First-principles data

r2SCAN+rVV10 gives the reaction (O)2Zr(C5H5)(NMe2)* + H2O → (O)2Zr(C5H5)(OH)* + HNMe2 (co-reactant's ligand exchange; following O-H* + ZrCp(NMe2)3 → O-Zr(C5H5)(NMe2)2* + HNMe2 and then O-H* + O-Zr(C5H5)(NMe2)2* → (O)2Zr(C5H5)(NMe2)* + HNMe2; the grafted Zr is bonded to two O of the surface) on amorphous SiO2 with 4.1 OH per nm² (1.45 nm² cell) (remark: not checked against measurements; one patch of a glass that a learned potential made; the reference surface relaxed to a lower form) an adsorption energy E_ads of the reactant (negative = exothermic) of -0.69 eV, a reaction energy after byproduct desorption, relative to the separated reactants of -0.31 eV, an E(separated products) − E(separated reactants) at the best site found of -0.39 eV, an energy of the adsorbed products relative to the separated reactants, prior to desorption of -1.05 eV and an E_des of the gas-phase product of 0.74 eV.
DFT-PBEsol gives the band of the rock of CH3 bonded to Si (the 3rd highest in wavenumber of 3 such; one mode per cell) at the reacting site after the step N-H* + SiMe3(NMe2) → N-SiMe3* + HNMe2 on m-HfO2(001), aminated, with bridging NH2 and bridging OH densities of 3.8 and 3.8 per nm² respectively (1.1 nm² supercell) (remark: not checked against measurements; the product may have lower forms) a surface-normal component of the infrared intensity per cell of 0.0 km/mol.
DFT-r2SCAN gives polar orthorhombic (Pca21) HfO2 with Tm on 6.25% of the cation sites and compensating vacancies on 1.56% of the O sites (stress-free, one quasi-random Hf30Tm2O63 cell, uniform polarization reversal with oxygen crossing the cation planes, through Pbcm) (remark: the same calculation in r2SCAN+rVV10 missed its lab check; real films switch at far lower fields) an ideal coercive field from the steepest point of the switching energy profile, forward of 19.7 MV/cm and an intrinsic coercive field for backward switching, from the steepest slope of the energy path of 19.2 MV/cm.
harmonic transition-state theory on optB88-vdW//rev-vdW-DF2 predicts that the reaction CH3OH* → CH2OH* + H* on Ir(211) precovered with 9.1 CO per nm² (1.09 nm² cell) (remark: the same calculation in rev-vdW-DF2 missed its lab check on clean surfaces' barriers) has a log10(k_f/s⁻¹) at 200 °C of 2.4, a log10(k_f/s⁻¹) at 300 °C of 4.1, a log10(k_f/s⁻¹) at 400 °C of 5.3 and a log10 of the reactive sticking probability at 300 °C, assuming no blocking by the layer of -7.0.